Computed values

With rev-vdW-DF2, we obtain for an ordered monolayer of the thiol C18H38S (R-SH → RS* + ½ H2, R = octadecyl) on (111) face of bare aluminum (3.63 molecules/nm², 1 per cell) (remark: this kind of calculation missed its lab check; such changes were mostly too negative; a thicker slab binds a little more weakly) a work function shift ΔΦ on coating of -0.87 eV.
Calculations on diamond (Fd-3m) with N on 3.12% of the C sites (5.5×10²¹ cm⁻³) (periodic array of neutral dopants, at the undoped r2SCAN lattice, site symmetry 3m, no spin-orbit coupling) with r²SCAN (remark: not checked against measurements) yield a N character at the bottom of the conduction band of 9.8 % and an exchange splitting of the conduction band minimum (minority minus majority spin) of -0.529 eV.
Calculations on the reaction SiH2Cl* → SiHCl* + H* on Si/Ti-terminated Ti5Si3(0001) with harmonic transition-state theory on r2SCAN+rVV10//rev-vdW-DF2 (remark: the same calculation in rev-vdW-DF2 missed its lab check on barriers; run without spin, with rev-vdW-DF2's change with spin added; the program warned about an electronic state) yield a log10 of the forward rate constant in s⁻¹ at 200 °C of 7.6, a log10 of the forward rate constant in s⁻¹ at 300 °C of 8.6, a log10 of the forward rate constant in s⁻¹ at 400 °C of 9.2 and a 300 °C reverse rate constant per site at unit coverages, log10(k/s⁻¹) of 1.3.
With PBEsol, we obtain for zinc blende Zn0.67Mg0.33O with Se on 2.08% of the anion sites (stress-free, one quasi-random Zn32Mg16O47Se cell) (remark: not checked against measurements) an energy relative to the wurtzite phase of 22.7 meV per formula unit.
Calculations on the gas-phase formation of SiI2(OCH3)2 and H2 from SiHI2OCH3 and CH3OH by protonolysis with ωB97M-V//ωB97X-D3(BJ) yield an Eckart tunneling coefficient of the highest-lying transition state at 100 °C of 5.1, an Eckart tunneling coefficient of the highest-lying transition state at 200 °C of 2.5, an Eckart tunneling coefficient of the highest-lying transition state at 300 °C of 1.8 and an Eckart tunneling coefficient of the highest-lying transition state at 400 °C of 1.5.
With r²SCAN, we obtain for a single Cl-for-O substitution in an amorphous InGaZnO4 model obtained by cooling at 270 K ps⁻¹ (site-averaged value) (remark: a learned potential made the glass; not checked against measurements) a Fermi level, counted upwards from the conduction band minimum, at which the ion takes two electrons and parts into a neutral O vacancy and a distant ion (charge +1) of 0.62 eV.
Calculations on O on C's site in C [Fd-3m] (neutral, 2 unpaired electrons) with r2SCAN + T-matrix (remark: not checked against measurements; leaves out scattering by the defect's spin or reorientation) yield a lowest resonant phonon-scattering frequency, sharp or broad, from the scattering phase shifts of 13 THz.
Calculations on an N atom (bonded to 2 C and Ta; N-C 1.43 to 1.45 Å, N-Ta 2.04 Å; one of 4 alike) of intact adsorbed Ta(NMe2)5 on clean C54-TiSi2(001) (θ = 0.64 nm⁻²) with r2SCAN ΔSCF on r2SCAN+rVV10 geometries (remark: not checked against measurements; the thin slab distorts; the surface is metastable, as it has a lower form; at best metastable, as a reacted form is lower; the hole is probably overscreened in this small cell) yield a core-level N 1s binding-energy shift (relative to N bonded to 2 C and Ta in gaseous Ta(NMe2)5, a mean over 4 such atoms, after adding the adsorbate-free surface's work function) of -0.47 eV and a final-state (screening) part of the N 1s shift (relative to N bonded to 2 C and Ta in gaseous Ta(NMe2)5, a mean over 4 such atoms, after adding the adsorbate-free surface's work function) of -1.45 eV.
With r2SCAN on HSE06 geometries, we obtain for a nearest-neighbor Cl_O–N_O pair in monoclinic zirconium(IV) oxide [P2_1/c] (charge +3, spin 1/2, on the O site with 3 Zr at a mean 2.09 Å and the O site with 3 Zr at a mean 2.09 Å, about C1 symmetry, nucleus: O with 1 N at 1.37 Å and 3 Zr at 2.26 to 2.29 Å, 1.37 Å from the atom with the most spin) (remark: in a test radical the isotropic part was over 25% off the all-electron value) an isotropic ¹⁷O hyperfine constant A_iso of -24.7 MHz and an anisotropic ¹⁷O hyperfine coupling constant b (A∥ = a + 2b) of -23.6 MHz.
Calculations on the reaction Si2H6* + Br* → SiH3SiH2* + HBr* on Sc/Si-terminated ScSi(010) (axes c < a < b) with optB88-vdW//rev-vdW-DF2 (remark: not checked against measurements) yield a Δ_rE for separately adsorbed species of 2.31 eV.
Calculations on Ni_La in hexagonal lanthanum sesquioxide [P-3m1] (total magnetization (μB): 5 for q = +2, 4 for q = +1) with HSE06 (remark: the same atoms are lower as another defect; the spin is unsure; the carrier changes its orbital on the way; one vibration describes it poorly; the host also self-traps holes; from an extrapolated curve; such barriers missed their lab check, and real ones can be far lower) yield a classical thermal barrier for hole capture from the 1D configuration-coordinate model, starting charge state +1 of 0.05 eV and a Marcus barrier for valence-band hole capture by the +1 charge state of 0.05 eV.
Calculations on SiMe3(NMe2) adsorbed on fluorinated α-Al2O3(1-102), with 8.2 terminal F and 8.2 bridging F per nm² (molecular adsorption, coverage 0.82 nm⁻²) with ωB97M-V//r2SCAN+rVV10 (remark: not checked against measurements; the surface is metastable, as it has a lower form; a bond of the surface opens) yield an adsorption energy, defined as E(adsorbate/surface) − E(surface) − E(free adsorbate) of -2.31 eV.
Calculations on the band of the Ge-B stretch of BH2 bonded to two Ge (the lower in wavenumber of 2 such; one mode per cell) at the reacting site after the step BH3(g) + H* → BH2* + H2(g) (at a surface Ge atom next to Ge) on hydrogen-covered 2×1 silicon (001) surface (simulation cell of 2.4 nm²) with PBEsol (remark: not checked against measurements; the product may have lower forms; rough, from few k-points) yield an IR intensity per cell summed over both in-plane directions of 38 km/mol.
With r²SCAN, we obtain for an In atom (bonded to 6 O at 2.06 to 2.54 Å) in amorphous In-Ga-Zn oxide (In:Ga:Zn = 4:1:1) (defect-free, quenched sample 5) (remark: such values missed their lab check, which had only other elements; a learned potential made the glass) a ¹¹⁵In NQCC (C_Q) of -184 MHz and a quadrupolar asymmetry of 0.38.
With optB88-vdW//rev-vdW-DF2, we obtain for the surface reaction CH3NHCCH* → CH3NCCH* + H* over θ-CuAl2(101) (Al/Cu termination) (remark: the same calculation in rev-vdW-DF2 missed its lab check; the surface itself rearranges) an E_TS − E_IS, with the adsorbed reactant as initial state of 1.40 eV and a saddle-point energy with respect to the gaseous reactant of -1.28 eV.
Calculations on an O atom (bonded to 1 In, 2 Ga and 1 Zn; 3.16 Å from the defect) at an O vacancy holding one H (charge +1; as H on metal; the missing O was bonded to 1 In and 2 Ga; nearest metals Ga at 1.8 Å, Ga at 1.9 Å, In at 2.4 Å, Ga at 3.2 Å and Ga at 3.5 Å) in a-In–Ga–Zn–O with cation ratio In:Ga:Zn = 1:4:1 with r²SCAN (remark: such values missed their lab check; a learned potential made the glass) yield a ¹⁷O quadrupolar coupling constant C_Q of -4.69 MHz and a quadrupolar asymmetry of 0.27.
With rev-vdW-DF2, we obtain for CH3CH2I on Rh(111) with 6.0 preadsorbed Cl atoms per nm² (A = 1.01 nm²) an adsorbate net charge from Bader charge analysis of 0.29 e, a work function shift upon adsorption of -0.79 eV and an upper end of the adsorbate's harmonic vibrational spectrum of 3076 cm-1.
With G0W0@ωB97X-D3(BJ)//ωB97X-D3(BJ), we obtain for gaseous MoHCl3 (name: trichlorohydridomolybdenum) (remark: not checked against measurements) an E_B of occupied level 7 (numbered from the HOMO, degenerate levels grouped) of 13.4 eV, an E_B of occupied level 8 (numbered from the HOMO, degenerate levels grouped) of 14.0 eV, an E_B of occupied level 9 (numbered from the HOMO, degenerate levels grouped) of 14.2 eV and an E_B of occupied level 10 (numbered from the HOMO, degenerate levels grouped) of 25.1 eV.
With r²SCAN, we obtain for brittle cleavage along a (100) sheet of Rh solutes occupying Mo lattice sites in Mo (molybdenum) [Im-3m] (Rh areal density 2.52 nm⁻², i.e. 1 per 4 in-plane primitive cells, uncharged cell, interlayer spacing 1.58 Å at the cut) (remark: r2SCAN probably overstates the clean faces' magnetism) a normal traction T_n at rigid opening δ = 0.25 Å of 26.5 GPa, a normal traction T_n at rigid opening δ = 0.45 Å of 35.6 GPa, a normal traction T_n at rigid opening δ = 0.65 Å of 38.6 GPa, a normal traction T_n at rigid opening δ = 0.9 Å of 36.4 GPa, a normal traction T_n at rigid opening δ = 1.4 Å of 26.4 GPa and a normal traction T_n at rigid opening δ = 2.2 Å of 11.8 GPa.
Calculations on a nearest-neighbor La_Zr–La_Zr pair in zircon (ZrSiO4) (charge -1, spin 1/2, about Cs symmetry, nucleus: La with 8 O at 2.27 to 2.49 Å, part of the defect, 2.39 Å from the atom with the most spin) with HSE06 yield a local spin population from Voronoi analysis of 0.006 electrons, a l = 0 projected spin population in the atom's PAW sphere of 0.001 electrons, a p-projected spin magnetization within the atom's PAW sphere of 0.014 electrons and a d-orbital spin population in the atom's PAW sphere of -0.008 electrons.
Calculations on aqueous-phase acidic Si–Br hydrolysis with H3O⁺ in a Si(SiH3)3–Br cluster representing silicon after halogen etching (no additional explicit waters, 1 M etchant, direct pathway without adduct formation) with B3LYP-D4/C-PCM (remark: this method missed its lab check; with so few waters the barrier may be far off) yield a G(top) − G(bottom) at 25 °C for the two points that set the ωB97M-V barrier of 180.2 kJ mol⁻¹.
With PBEsol, we obtain for the band of the antisymmetric C-H stretch of CH3 bonded to Si (6 modes per cell) at the reacting site after the step SiMe3(NMe2) → SiMe3* + NMe2* on Ru(0001), with a quarter layer of O in hcp hollows (2×2) (1.0 nm² cell) (remark: the product may have lower forms) a bond length averaged over the stretching bonds of 1.104 Å.
With transition-state theory on HSE06-D3(BJ)//r2SCAN+rVV10 with a ωB97M-V cluster correction, we obtain for the etch step (*GeH)(*Si)2Si(OH) + HBr(g) → (*GeH)(*Si)2SiBr + H2O(g) (HBr replacing OH) on (100)-oriented Si0.5Ge0.5 with every surface dimer passivated as Si–OH and Ge–H, on alternate sides of the dimer row (1.22 nm² surface cell, reaction at Si breaking its 1.66 Å bond, initial-state bond distances 1.66 Å (O), 2.35 Å (Si), 2.36 Å (Si) and 2.47 Å (Ge)) (remark: r2SCAN+rVV10 missed its lab check on barriers; one random arrangement of the alloy) a log₁₀[r(1 Torr, 25 °C)/s⁻¹] for reaction from the gas phase (r per free site) of -4.1, a log₁₀[r(1 Torr, 250 °C)/s⁻¹] for reaction from the gas phase (r per free site) of -1.3, a log₁₀[r(1 Torr, 600 °C)/s⁻¹] for reaction from the gas phase (r per free site) of 0.2, a log10(k/s⁻¹) for barrier crossing from the adsorbed state at 25 °C of 0.0, a log10(k/s⁻¹) for barrier crossing from the adsorbed state at 250 °C of 5.4 and a log10(k/s⁻¹) for barrier crossing from the adsorbed state at 600 °C of 8.3.
With RPBE on r2SCAN geometries, we obtain for Li_Ta in Ta2C (ditantalum carbide) [P-3m1] (remark: not checked against measurements) a Li impurity formation energy, referenced to bulk Li and bulk Ta of 2.84 eV.